Computed values

MgAg2In2 (Pmmn) by r²SCAN => Re ε_r at 633 nm wavelength -8.3, dielectric loss factor ε″ at 633 nm wavelength 25
TiPdCuGa (F-43m) by r²SCAN => Re ε_r at 633 nm wavelength 3.2, dielectric loss factor ε″ at 633 nm wavelength 14
TaNb2In (P4/mmm) by r²SCAN => Re ε_r at 633 nm wavelength -3.2, dielectric loss factor ε″ at 633 nm wavelength 30
YSc2AuN (P4/mmm) by r²SCAN => Re ε_r at 633 nm wavelength 5.1, dielectric loss factor ε″ at 633 nm wavelength 13